Computed values

With PBEsol+DMFT, we obtain for monoclinic NiCoIr2Al3Sc in Cm, No. 8 a computed bandgap of 0.00 eV.